orthorhombic BaCO3 [Pnma] by r2SCAN → density 4.29 g/cm³, decomposition energy ΔEd (compound minus competing phases) -391 meV per atom, cohesive energy per atom 6.09 eV per atom; vs experiment: density = 4.29 g/cm³ (293 K)
GdRhBi [Pnma] by PBE → density 11.17 g/cm³, decomposition energy ΔEd (compound minus competing phases) 25 meV per atom, cohesive energy per atom 4.70 eV per atom, DOS(EF) 0.68 per eV per atom
KNiZrF7 [Cmcm] by r2SCAN+U → density 3.78 g/cm³, decomposition energy ΔEd (compound minus competing phases) 42 meV per atom
SrGa2P2 [R-3m] by r2SCAN → density 4.29 g/cm³, decomposition energy ΔEd (compound minus competing phases) 12 meV per atom, cohesive energy per atom 3.64 eV per atom
KPd3O6 [Cmcm] by PBEsol → density 4.86 g/cm³, DOS(EF) 0.80 per eV per atom
LiCa2Mg [Fm-3m] by r2SCAN → density 1.45 g/cm³, decomposition energy ΔEd (compound minus competing phases) 23 meV per atom, cohesive energy per atom 1.90 eV per atom, DOS(EF) 1.06 per eV per atom
Mg2NbN3 [C2/c] by r2SCAN → density 4.14 g/cm³, cohesive energy per atom 5.28 eV per atom
otavite (CdCO3) by r2SCAN+rVV10 → density 5.05 g/cm³, decomposition energy ΔEd (compound minus competing phases) -191 meV per atom, cohesive energy per atom 5.06 eV per atom; vs experiment: density = 5.03 g/cm³ (otavite, calculated from X-ray cell)
Ba2GeSe4 [P2_1/m] by PBE → density 4.68 g/cm³, decomposition energy ΔEd (compound minus competing phases) 11 meV per atom, cohesive energy per atom 3.93 eV per atom
K2Pb2O3 [I2_13] by r2SCAN → density 5.96 g/cm³, decomposition energy ΔEd (compound minus competing phases) -55 meV per atom, cohesive energy per atom 3.69 eV per atom; vs experiment: density = 5.98 g/cm³ (cubic)
BaZn2(PO4)2 [P321] by r2SCAN → density 3.85 g/cm³, decomposition energy ΔEd (compound minus competing phases) 13 meV per atom, cohesive energy per atom 5.15 eV per atom
Cu4CrBr6Cl [F-43m] by r2SCAN+U → density 4.28 g/cm³, decomposition energy ΔEd (compound minus competing phases) 67 meV per atom, DOS(EF) 0.21 per eV per atom
TlSrF5 [P4/mmm] by optB86b-vdW → density 7.01 g/cm³, decomposition energy ΔEd (compound minus competing phases) 1 meV per atom
Li7SbTe2 [Cmcm] by r2SCAN+rVV10 → density 3.43 g/cm³, cohesive energy per atom 2.89 eV per atom
MoP2 [Cmc2_1] by r2SCAN → density 5.92 g/cm³, decomposition energy ΔEd (compound minus competing phases) -21 meV per atom, cohesive energy per atom 4.69 eV per atom, DOS(EF) 0.17 per eV per atom
NiTeO4 [Pnc2] by r2SCAN+U → density 6.39 g/cm³, decomposition energy ΔEd (compound minus competing phases) 25 meV per atom
Cs5Al4F17 [P4/mmm] by r2SCAN → density 4.45 g/cm³, cohesive energy per atom 4.84 eV per atom
Sc3MnSi6 [Cmcm] by PBE → density 3.65 g/cm³, decomposition energy ΔEd (compound minus competing phases) 41 meV per atom, cohesive energy per atom 4.94 eV per atom, DOS(EF) 0.46 per eV per atom
WMoPt2 [P4/mmm] by r2SCAN → density 18.28 g/cm³, cohesive energy per atom 6.47 eV per atom, DOS(EF) 0.69 per eV per atom
Ba2TaCu3P4 [P42/nnm] by r2SCAN → density 6.19 g/cm³, decomposition energy ΔEd (compound minus competing phases) -60 meV per atom, cohesive energy per atom 4.59 eV per atom
Na2UTiO6 [R3] by r2SCAN → density 5.31 g/cm³, decomposition energy ΔEd (compound minus competing phases) 27 meV per atom, cohesive energy per atom 5.89 eV per atom
Li4SiO4 [P-43m] by r2SCAN → density 2.61 g/cm³, decomposition energy ΔEd (compound minus competing phases) 184 meV per atom, cohesive energy per atom 4.85 eV per atom; vs experiment: Li4SiO4 (orthorhombic): density = 2.33 g/cm³
AgCaPO4 [P3m1] by r2SCAN+rVV10 → density 4.51 g/cm³, decomposition energy ΔEd (compound minus competing phases) 111 meV per atom, cohesive energy per atom 5.24 eV per atom
Nb6O13 [C2/m], no spin by r2SCAN → density 4.89 g/cm³, cohesive energy per atom 6.75 eV per atom, DOS(EF) 0.336 per eV per atom
VRh3Ge2 [P2_1/m] by r2SCAN → density 9.89 g/cm³, decomposition energy ΔEd (compound minus competing phases) 31 meV per atom, cohesive energy per atom 5.31 eV per atom, DOS(EF) 0.63 per eV per atom
Cu2TcBr6 [R-3] by r2SCAN+rVV10 → density 5.18 g/cm³, decomposition energy ΔEd (compound minus competing phases) -5 meV per atom, cohesive energy per atom 3.12 eV per atom
cubic Li3Bi [Fm-3m] by r2SCAN+rVV10 → density 5.12 g/cm³, decomposition energy ΔEd (compound minus competing phases) -72 meV per atom; vs experiment: density = 4.98 g/cm³ (cubic)
Sr2NiNbO6 [I4/mmm] by r2SCAN → density 5.77 g/cm³, cohesive energy per atom 5.85 eV per atom
YInCl4 [P2/c] by r2SCAN+rVV10 → density 3.18 g/cm³, decomposition energy ΔEd (compound minus competing phases) 50 meV per atom, cohesive energy per atom 4.14 eV per atom
YPd2Ge2 [I4/mmm] by r2SCAN → density 8.16 g/cm³, decomposition energy ΔEd (compound minus competing phases) -24 meV per atom, cohesive energy per atom 4.85 eV per atom, DOS(EF) 0.47 per eV per atom
AcNbO4 [I4_1/a] by r2SCAN → density 6.94 g/cm³, decomposition energy ΔEd (compound minus competing phases) -105 meV per atom, cohesive energy per atom 6.98 eV per atom
Cr2TaWO8 [P2] by r2SCAN → density 7.76 g/cm³, cohesive energy per atom 6.35 eV per atom, DOS(EF) 0.19 per eV per atom